Computed values

Q: What does the RPA on formation and cohesion (on r2SCAN's orbitals) give for GaAsO4 [C222_1, No. 20]?
A: The E_coh (RPA) is 4.29 eV per atom.

Q: What does DFT-r2SCAN give for CsCl-type CaCd?
A: The ΔEf is -0.37 eV per atom.

Q: What does DFT-r2SCAN give for Zr6Rh7Al16 [Fm-3m, No. 225]?
A: The maximum local magnetic moment is 0.17 μB, the saturation magnetisation μ_0M_s is 0.06 T, the abs((N_↑ − N_↓)/(N_↑ + N_↓)) at EF is 9 % and the E(lowest non-FM order) − E(FM) is 5 meV per magnetic atom.

Q: What does DFT-HSE06 give for YInO3 [P63cm]?
A: The calculated direct gap Eg^dir is 3.87 eV.

Q: What does r2SCAN+U give for calcite-type FeBO3?
A: The spin-spiral stabilization energy relative to the most stable collinear configuration is 0.0 meV per magnetic atom, the fraction of the spin-twist energy cost canceled by competing exchange interactions is 15 %, the deviation from collinearity of the nearest mutually rotated spins in the spin spiral is 0.00 deg and the turn angle per unit length of the magnetic spiral is 0 ° per nm.

Q: What does r2SCAN+rVV10 give for Ca6ZrO8 [Fm-3m]?
A: The calculated bandgap is 4.60 eV.

Q: What does DFT-r2SCAN give for Heusler-type Mn3Si?
A: The density is 7.12 g/cc, the cohesive energy per atom is 3.79 eV per atom and the N(EF) is 0.52 per eV per atom.
When Mn3Si (Fm-3m) is measured, the density is 6.6 g/cm³ (cubic, theoretical density).

Task: estimate the PBEsol+DMFT at 600 K with U = 5.6 eV and a fixed double counting, paramagnetic result for ScFe6Ga6 [Immm, No. 71] (u: 5.6, double counting: fixed, bands: pbesol, kelvin: 600).
Answer: band gap of the paramagnetic state from DMFT 0.0 eV, largest long-lived local moment of the paramagnet along a single axis from dynamical mean-field theory 1.47 μB and largest instantaneous local magnetic moment along one axis from DMFT 2.17 μB

Q: What does DFT-r2SCAN give for FeGa [R-3m, No. 166]?
A: The total magnetic moment per atom is 1.18 Bohr magnetons per atom.

Task: estimate the DFT-r2SCAN result for Tl4SiS4 [Cc, No. 9].
Answer: total magnetic moment per atom 0.00 Bohr magnetons per atom

Task: estimate the PBEsol+DMFT at 600 K with a fixed double counting result for Y2Co2SiC [Immm].
Answer: smaller of the magnetic-ion shares of the valence and conduction band edge states in DMFT, taken as 0 when no gap exists or a wide band sets it 0.00 %

Task: estimate the PBEsol+DMFT at 600 K result for LiMo2O4 [Imma].
Answer: share of a single magnetic ion species in the poorer gap edge's states by dynamical mean field theory (DMFT) 0.00 %

Q: What does r2SCAN+rVV10 give for the (10-13) surface of Cs3NbCl8 [P63mc] (remark: perhaps lowered by a distortion)?
A: The E_surf is 0.20 J/m².

Task: estimate the diffusion Monte Carlo on cohesion (with LDA's fixed nodes, against r2SCAN) result for β-K2SO4-type Cs2SeO4 [Pnma, No. 62].
Answer: cohesive energy correction ΔE_coh from diffusion quantum Monte Carlo 0.01 eV per atom

Task: estimate the DFT-r2SCAN result for Ga2Al4O9 [C2/m, No. 12].
Answer: density 4.48 g/cc, energy relative to competing phases 10 meV/atom and cohesive energy per atom 5.93 eV per atom

Q: What does DFT-r2SCAN give for Ti2GeN [P6_3/mmc, No. 194]?
A: The modulus of rigidity (G) is 93 GPa and the E is 239 GPa.

Q: What does evGW0 from r2SCAN give for Cd2Sb2O7 [Fd-3m]?
A: The smallest direct gap from eigenvalue self-consistent GW0 is 3.19 eV.

Task: estimate the DFT-HSE06 result for LiNb2O5 [Cmcm, No. 63].
Answer: calculated bandgap 0.00 eV

Task: estimate the DFT-r2SCAN result for anti-K2NiF4-type Sr4Sb2O.
Answer: K0 45 GPa

Task: estimate the DFT-r2SCAN result for SrAg8Ga4 [I4/mmm, No. 139].
Answer: K0 78 GPa

Task: estimate the the RPA on a second structure type (on r2SCAN's orbitals) result for fluorite-type ScH2 [Fm-3m].
Answer: RPA total energy of the rutile-type polymorph relative to this structure 263 meV/atom and absolute value of the energy difference ΔE with respect to the rutile-type polymorph in the random-phase approximation 263 meV/atom

Task: estimate the DFT-HSE06 result for CdP4 [P2_1/c, No. 14].
Answer: calculated direct gap Eg^dir 1.21 eV and calculated energy gap including spin-orbit interaction 1.02 eV
In the lab, CdP4 (P21/c) shows a band gap of 1.15 eV (monoclinic, polycrystal, thermal gap from electrical measurements, resistivity and Hall constant).

Task: estimate the HSE06 fit to orders result for Fe3Si2O8 [P21/c] (transition: Néel).
Answer: MFA antiferromagnetic ordering temperature T_N by total-energy mapping with the HSE06 hybrid functional 258 K, Weiss temperature θ from exchange constants fitted to HSE06 spin-configuration energies -314 K, HSE06 spin-wave bandwidth from exchange constants fitted to magnetic orderings 31 meV and spin-wave velocity vsw from exchange constants fitted to magnetic orders in HSE06 8.2 km s⁻¹

Q: What does DFT-r2SCAN give for SrCuSn2 [Cmcm, No. 63]?
A: The K0 is 55 GPa.